{"formula": "bimolecular gas-phase exchange YCl3 + AlH3 → YHCl2 + AlH2Cl", "xc": "ωB97X-D3(BJ)", "bond length r(Y–Cl) (reactant 1, reacting bond) [Å]": 2.43, "MBO(Y–Cl) for the reacting bond in the first reactant": 1.02, "Y partial charge in the first reactant (Hirshfeld scheme) [e]": 0.87, "d(Al–H) of the reacting bond in the second reactant [Å]": 1.59, "MBO(Al–H) for the reacting bond in the second reactant": 0.95, "q_Hirshfeld(Al) in reactant 2 [e]": 0.49}
{"formula": "SiHI2* dissociation to SiHI* + I* over the hexagonal MoSi2(10-11) surface with Si termination", "xc": "rev-vdW-DF2", "remark": "not checked against measurements; the surface itself rearranges; an adsorbate has partly split", "reaction energy relative to isolated adsorbed species, without coadsorbate interactions [eV]": -0.66}
{"formula": "zinc-blende SiGe", "sg": "F-43m", "case": "vacancy of Si next to interstitial H, an ordered alloy, charge 0, Cs symmetry, local vibrational mode: the highest of 3, mainly a stretch of Ge-H", "xc": "r2SCAN", "remark": "a nearby empty level may soften the modes too much", "harmonic wavenumber [cm-1]": 2049, "harmonic frequency calculated in the 64-atom host supercell with one k-point [cm-1]": 2001, "ω_harm (defect H → D) [cm-1]": 1458}
{"formula": "a-AlN", "case": "reaction Al-N + NH3 → Al-NH2 + H-N of one molecule with one Al-N bond, at one 1.9 Å bond picked as typical, with the attacked Al bonded to 4 N, and the leaving N to 4 Al at angles of 112°, 116° and 121° to the bond", "xc": "r²SCAN+rVV10", "remark": "barely checked against measurements; a learned potential made the glass; other bonds change too; probably about 0.2 eV too low, to judge by coupled cluster on molecules; the search is unsure in glasses with a metal; next to no barrier is left with zero-point energy; the attacked bond doesn't fully break", "activation barrier ΔE‡ referenced to the molecule's most stable precursor state at the bond [eV]": 0.10}
{"formula": "adsorbed CH2C on W(110)", "xc": "rev-vdW-DF2", "q_Bader(ads) [e]": -1.18, "adsorbate-induced work function change, one adsorbate per 1.14 nm² [eV]": -0.18, "harmonic ν_max of the adsorbate [cm-1]": 2972}
{"formula": "hydrogen-covered germanium (001)-2×1 surface with its in-plane lattice parameter changed by −3.0%", "case": "reaction H* + H* → H2(g) (recombinative desorption) at neighbouring atoms of two dimers in one row (Ge-H and Ge-H), 2.41 nm² cell", "xc": "rev-vdW-DF2//r²SCAN+rVV10", "remark": "not checked against measurements; its electronic state is in doubt", "ΔE_rxn (adsorbed products, before desorption) [eV]": 1.30, "energy required to desorb the gaseous product [eV]": -0.13}
{"formula": "Gd in place of Hf paired with a vacancy of O at the 180° domain wall on (010) in polar orthorhombic (Pca21) HfO2", "case": "with the tetragonal pattern kept and the polar layers in register, charge +1, defect at (0, 0, 0) and (0.25, -0.25, 0.25) of the non-polar parent's cell, 3-fold O site, one defect per 53 Å² of wall, wall moving with oxygen staying in its cation tetrahedron", "xc": "LDA on r²SCAN+rVV10 geometries", "remark": "not checked against measurements", "energy barrier for moving the defect-free domain wall over the same wall area [eV]": 0.191}
{"formula": "Cl-terminated Si(100)-(2×1), one Cl per surface dimer atom", "case": "SnCl4 adsorbed, 1.18 nm² cell", "xc": "r²SCAN+rVV10", "shortest Sn–Cl distance between the molecule and the surface (Sn in the molecule, Cl in the surface) [Å]": 3.75}
{"formula": "the reaction Ti(cyclo[CCHCHCHCHCH])* → Ti* + cyclo[CCHCHCHCHCH]* on Al-terminated γ-TiAl(110)", "xc": "optB88-vdW//rev-vdW-DF2", "remark": "this method puts whole depositions too far uphill", "reaction energy relative to isolated adsorbed species, without coadsorbate interactions [eV]": 1.68}
{"formula": "hydroxylated monoclinic ZrO2(-111), with 4.5 bridging OH per nm²", "case": "surface Zr atom (bonded to 6 O, and to O of the adsorbate; 1.3 Å below the adsorbate-free surface's top heavy atom) beside reacted H2O2 (split into HO2 (on Zr) and H (on O)), coverage 0.75 per nm²", "xc": "PBEsol ΔSCF on r²SCAN+rVV10 geometries", "remark": "its lab check passed, but had no case like this; other products may be lower; less sure for a transition metal in a compound", "Zr 3d5/2 chemical shift referenced to the substrate's own Zr 3d5/2 line [eV]": 0.41}
{"formula": "T-phase (P42/nmc) HfO2 (101) film with 5 layers of metal ions and vacuum on both sides", "case": "indexed on a 3.6 × 3.6 × 5.2 Å cell, with 1 × (O replaced by 2 Cl) on each face per 45 Å² cell", "xc": "r²SCAN on r²SCAN+rVV10 geometries", "remark": "not checked against measurements", "γ_surf (mean of both faces, relative to the crystal and free HCl and H2O at 0 K) [J/m^2]": 0.57, "formation energy relative to bulk monoclinic P21/c and gas-phase HCl and H2O at 0 K [meV per cation]": 305.7, "parent bulk phase energy with the monoclinic (P21/c) bulk set to zero [meV per cation]": 147.5, "substitution energy per O replaced with 2 Cl, relative to the clean slab, with HCl as reactant and H2O as by-product (negative if exothermic) [eV]": -2.089, "absolute difference in E_vac between the top and bottom surfaces [eV]": 0.00}
{"formula": "YPdTl", "sg": "No. 189", "case": "r2SCAN structure", "xc": "r²SCAN + Boltzmann transport with a constant mean free path", "remark": "this method missed its lab check; a component's sign depends on the scattering that is assumed; the bands' parts of the mean Hall coefficient nearly cancel, so unequal scattering could change even its sign; so anisotropic that a polycrystal's value can lie far from the mean", "ordinary RH at 295 K (H ∥ a, low-field limit, negative if electron-like) [×10⁻¹⁰ m³/C]": -0.055, "normal Hall coefficient at 295 K in a weak magnetic field parallel to c (negative for n-type conduction) [×10⁻¹⁰ m³/C]": 5.64, "ordinary ⟨RH⟩ (295 K, B → 0, orientation average) [×10⁻¹⁰ m³/C]": 1.84}